Calculated properties

Calculations on AuPd2 in No. 71 with DFT-PBE yield a N(E) within ~0.2 eV of EF of 1.378 states/eV per atom.

Calculations on orthorhombic NiTiSi with DFT-PBE yield a N(E) within ~0.4 eV of EF of 0.526 states/eV per atom.

With PET-OMat-S (machine-learned potential), we obtain for AlTlPAs in No. 25 (remark: without LO-TO splitting) a highest Γ-point phonon frequency of 385 cm⁻¹.

Calculations on PbGe3SSe3 in No. 160 with DFT-r2SCAN yield an electron band mass of 0.29 m_0.

Calculations on GeSi2N4 in Pm (-2.4% biaxial strain in the (100) plane) with PBE+D3(BJ) (remark: doubtful) yield a directionally averaged hole effective mass (harmonic mean) of 6.589 m_0.

Calculations on NbSi2 (niobium disilicide) in No. 191 with PBE+rVV10L yield a calculated bandgap energy of 0.0 eV. When NbSi2 (phase not stated) is measured, the band gap is 0 eV (metallic, no gap).

With PET-MAD-S 1.6 (machine-learned potential), we obtain for Sn2CuAu in No. 44 (-1.5% (100) biaxial strain) a strain energy of 3.701 meV per atom and a mean biaxial stress (tension positive) of -1.895 GPa.

With DFT-r2SCAN, we obtain for PtInSn in F-43m (+2.4% uniaxial strain along [001]) a N(E) within ~0.2 eV of EF of 0.305 states/eV per atom and an average Fermi velocity of 10.83 10⁵ m/s.

Calculations on Cu3AgCo in No. 44 (-1.5% [010] uniaxial strain) with DFT-PBE yield an average volume per atom of 13 Å^3/atom.

Calculations on Co11Ho3B4 in No. 191 with DFT-PBE yield a ΔEf of -0.4 eV/atom.

With SevenNet-0 (machine-learned potential), we obtain for Ga6AsN5 in No. 157 (-0.8% (0001) biaxial strain) a strain energy of 1.020 meV per atom and a mean biaxial stress (tension positive) of -1.523 GPa.

With DFT (LDA), we obtain for ZrFe2SrO6 in No. 155 (remark: doubtful: it includes the strain energy of another functional's geometry) a ΔEf of -2.5 eV/atom.

Calculations on α-potassium acid fluoride in No. 140 with GW (G0W0 from PBE) yield a calculated bandgap energy of 11.2 eV.

Calculations on NiPtRuFe3 in No. 156 with MACE-MPA-0 (machine-learned potential) (remark: not the ground state) yield an elastic stiffness coefficient c44 of 39.37 GPa, a polycrystalline Poisson's ratio ν (Hill average) of 0.375, a longitudinal acoustic velocity (polycrystalline average) of 4.869 km s⁻¹, a polycrystalline transverse sound velocity of 2.175 km s⁻¹ and a Debye temperature derived from elastic moduli of 310.8 K.

With DFT-PBEsol, we obtain for SnTiSr2O6 in No. 225 (using the Sr2ZrSnO6 cell parameters) a min. optical phonon freq. at Γ (imag. as negative) of -106.9 cm⁻¹.

With DFT-PBE, we obtain for AgAlO2 (silver aluminium oxide) in No. 160 (under an applied pressure of 4.5 GPa) a directionally averaged hole effective mass (harmonic mean) of 1.306 m_0.

With WC, we obtain for NbBSi2 in No. 160 (using the NbBGe2 cell parameters) a calculated bandgap energy of 0.0 eV.

Calculations on WTa7 in No. 229 (+4.5% (001) biaxial strain) with DFT-PBE yield a calculated bandgap energy of 0.0 eV.

With DFT-PBEsol, we obtain for Ti2ZrHfBa4O12 in No. 139 (+0.5% (001) biaxial strain) an average volume per atom of 14 Å^3/atom.

With DFT-PBE, we obtain for Ti3SnPb2O9 in No. 123 (under an applied pressure of 4 GPa) a volume change of -2.180 %.

Calculations on Ni2La3B2N3 in No. 139 (+1.2% (001) biaxial strain) with DFT-r2SCAN yield an ε⊥ (normal to the (001) plane) of -0.991 %.

Calculations on Hf4Co4Ge7 in No. 139 (+0.5% (001) biaxial strain) with DFT-PBE yield an average volume per atom of 15 Å^3/atom.

Calculations on Ni2PI in Cm (+3.6% biaxial strain in the (001) plane) with PET-MAD-S 1.6 (machine-learned potential) yield a strain energy of 28.70 meV per atom and a mean biaxial stress (tension positive) of 7.048 GPa.

With vdW-DF, we obtain for Ga2InYO6 in No. 164 (using the ScInGa2O6 cell parameters) a calculated bandgap energy of 1.9 eV.

With DFT-PBEsol, we obtain for Mo2CrTaN4 in No. 187 (-0.75% [11-20] uniaxial strain) a unit-cell edge length a of 2.820 Å, a unit cell dimension c of 11.12 Å, a density of 10.48 g/cm³, a mean distance to the closest neighbouring atom of 2.119 Å, a shortest bond length from Ta to its first coordination sphere of 2.164 Å and a largest Ta–ligand distance in the first coordination shell of 2.169 Å.

Calculations on AlNbO4 in P-4m2 with DFT-PBE yield an average volume per atom of 10 Å^3/atom.

Calculations on Ge3C in No. 160 with DFT (LDA) yield a density of 5.712 g/cm³, a mean distance to the closest neighbouring atom of 2.107 Å, a unit-cell edge length a of 3.575 Å, a unit cell dimension c of 18.12 Å and a mean distance d_avg of the 4 nearest atoms from the C site of 2.102 Å.

Calculations on a nanosheet of Bi5SbS9 (biaxial in-plane strain ε = +3%) with DFT-PBEsol yield a strain energy of 13.09 meV per atom and a mean in-plane 2D stress (positive = tensile) of 2.450 N/m.

With DFT-PBE, we obtain for hcp Li in P63/mmc (+3.6% shear strain between [11-20] and [1-100]) a mean distance to the closest neighbouring atom of 3.007 Å, a shortest bond length from Li to its first coordination sphere of 3.007 Å and a largest Li–ligand distance in the first coordination shell of 3.102 Å.

With MACE-MPA-0 (machine-learned potential), we obtain for CoRuSi2 in No. 4 (-1% (001) biaxial strain) a strain energy of 2.721 meV per atom and a mean biaxial stress (tension positive) of -3.669 GPa.

Calculations on In4GaAsSb4 in Cm with MACE-MPA-0 (machine-learned potential) yield a ΔEf of -0.1 eV/atom.

With GFN1-xTB (tight binding), we obtain for GeC5Si2 in No. 8 (-1% [100] uniaxial strain) a strain energy of 1.510 meV per atom and a uniaxial normal stress (compression negative) of -4.879 GPa.